Computed values

Calculations on SrOsRuO6 [P312] with revTPSS yield an E_form of -1.39 eV/atom.